{"compound": "WVS3Te", "space_group": "P3m1", "system": "neutral V vacancy (6-fold site), 36-atom cell", "method": "rVV10", "density of electronic states g(E) within roughly 0.4 eV on either side of the Fermi level [states/eV per atom]": 0.356, "spin polarisation near the Fermi level [%]": -12.61, "M_tot per cell [Bohr magnetons]": 2.415, "maximum local spin moment [Bohr magnetons]": 0.698}
{"compound": "Hf₂NTaTi", "space_group": "P4/mmm", "system": "neutral point defect Hf_{Ta}, 30-atom supercell", "method": "DFT (r2SCAN)", "density of electronic states g(E) within roughly 0.4 eV on either side of the Fermi level [states/eV per atom]": 0.684}
{"compound": "PtSnTe", "space_group": "Pca21", "system": "neutral Sn vacancy, 24-atom cell", "method": "hybrid DFT (HSE06)", "density of electronic states g(E) within roughly 0.4 eV on either side of the Fermi level [states/eV per atom]": 0.168}
{"compound": "Ag₂V₃", "space_group": "I4/mmm", "method": "MS-PBEl", "density of electronic states g(E) within roughly 0.4 eV on either side of the Fermi level [states/eV per atom]": 0.781}
{"compound": "B₄Ir₅La₂", "space_group": "Fmmm", "system": "neutral point defect Va_{Ir} (site 1 of 3), 33-atom supercell", "method": "r²SCAN+SOC", "density of electronic states g(E) within roughly 0.4 eV on either side of the Fermi level [states/eV per atom]": 0.257}
{"compound": "Pt₃Se₆Te₂V", "space_group": "P3̄m1", "system": "point defect Bi_{Pt} (next to 6 Te), substituted fraction x = 1/9", "method": "DFT (PBEsol)", "density of electronic states g(E) within roughly 0.4 eV on either side of the Fermi level [states/eV per atom]": 0.387, "spin polarisation near the Fermi level [%]": 52.95, "M_tot per cell [Bohr magnetons]": 3.829, "maximum local spin moment [Bohr magnetons]": 1.436}
{"compound": "Au₂MoNi", "space_group": "P4mm", "system": "point defect Ag_{Au} (next to 8 Au and 4 Mo), substituted fraction x = 1/16", "method": "rev-vdW-DF2", "remark": "doubtful: the cells may differ in a second way, such as a distortion that only some of them made, so their differences needn't come from the stated change", "density of electronic states g(E) within roughly 0.4 eV on either side of the Fermi level [states/eV per atom]": 0.653}
{"compound": "4H-niobium diselenide", "system": "point defect Rh_{Nb} (site 2 of 3), substituted fraction x = 1/12", "method": "rVV10", "density of electronic states g(E) within roughly 0.4 eV on either side of the Fermi level [states/eV per atom]": 0.696}